DFT results

## Sn2Sb2Te3S2 (Cm), -4.5% biaxial strain in the (100) plane, other dimensions held
optB88-vdW results
theoretical electronic band gap: 0.00 eV

## ordered Hg0.5Cd0.5Se0.5Te0.5 (P3m1)
HSE06 results
theoretical electronic band gap: 0.24 eV

## CoRu5Sn6 (C2/m), +2.4% isotropic strain within the (001) plane
PBEsol+DMFT results
theoretical electronic band gap: 0.00 eV

## Sb8SeS5 (C2/m)
HSE06+D3(BJ) results
theoretical electronic band gap: 0.00 eV

## Ru2Cu3PtAl6 (P4/mmm)
HSE06 results
theoretical electronic band gap: 0.00 eV

## CsClF6 (R-3)
DD-r2SCANH results
theoretical electronic band gap: 7.04 eV

## ordered Cs0.5Na0.5MgSb0.75As0.25 (I4mm)
HISS results
theoretical electronic band gap: 1.47 eV

## MgTiF6 (P-31c), +3% uniaxial strain along [0001]
B3PW91 results
theoretical electronic band gap: 7.09 eV

## Nb2VReS8 (Imm2)
HSE06+D3(BJ) results
theoretical electronic band gap: 0.00 eV

## caesium lead bromide (CsPbBr3) (Cmcm), +2% uniaxial deformation along [100]
revPBE0 results
theoretical electronic band gap: 4.32 eV

## TiVMoGa4 (I-4m2)
LDA results
theoretical electronic band gap: 0.00 eV

## C20H12F2N4O4 (C2/c), +1.5% isotropic strain within the (100) plane
r2SCAN+D3(BJ) results
theoretical electronic band gap: 1.66 eV

## SrScAgTe3 (Cmcm)
PBE0-1/3 results
theoretical electronic band gap: 2.05 eV

## Ga5InN6 (P2/m)
HSEsol results
theoretical electronic band gap: 1.14 eV

## CoPd (P3m1)
r2SCAN results
theoretical electronic band gap: 0.00 eV
experiment: Pd0.5Co0.5 (alloy): band gap 0 eV (metallic, no gap)

## MgIrLi2 (I4/mmm)
HSE03 results
theoretical electronic band gap: 0.00 eV

## Rb2GeClBr3 (Immm), constrained to the Cs2GeClBr3 lattice
HSE06 results
theoretical electronic band gap: 1.92 eV

## TiRh3 (Pm-3m)
PBEsol results
theoretical electronic band gap: 0.00 eV
experiment: band gap 0 eV (a metal, no gap)

## Pb3Ge5Se2Te6 (Cm)
HSE06 results
theoretical electronic band gap: 0.54 eV

## KLaTi2O6 (Fm-3m)
rSCAN results
theoretical electronic band gap: 2.30 eV

## C18H4Cl4Sb4S4 (P-1)
r2SCAN+D3(BJ) results
remark: doubtful: the cells may differ in a second way, such as a distortion that only some of them made, so their differences needn't come from the stated change
theoretical electronic band gap: 0.91 eV

## RuPd4CoSi3 (Amm2)
r2SCAN results
theoretical electronic band gap: 0.00 eV

## Ti3InN (Pm-3m), -2.4% isotropic strain within the (111) plane
HSEsol results
theoretical electronic band gap: 0.00 eV

## yttrium oxytelluride (Y2O2Te) (I4/mmm), +2% isotropic strain within the (110) plane
DD-PBE0 results
theoretical electronic band gap: 1.83 eV

## Na2La2BiCl5 (I4/mmm)
PBE0 results
theoretical electronic band gap: 1.11 eV

## ThCu2As2 (P-3m1)
TM results
theoretical electronic band gap: 0.00 eV

## CdAg5Zn2 (I4/mmm)
PBEsol results
theoretical electronic band gap: 0.00 eV

## ordered Sn1.25Si0.75Pb (P3m1), at 1 gigapascals
r2SCAN results
theoretical electronic band gap: 0.00 eV

## SnPt3S8 (C2/m), +2.4% isotropic strain within the (100) plane
HSE06 results
theoretical electronic band gap: 1.14 eV

## Ge2Bi2Te5 (P1), P1 chemical order, 61% hetero-pairs
HSE06 results
theoretical electronic band gap: 0.64 eV

## Hf2Pt2Co2ZnGa (P-4m2), +2.25% uniaxial deformation along [110], cell otherwise fixed
PBEsol+DMFT results
theoretical electronic band gap: 0.00 eV

## HfWO5 (C2/m)
PBEsol results
theoretical electronic band gap: 1.85 eV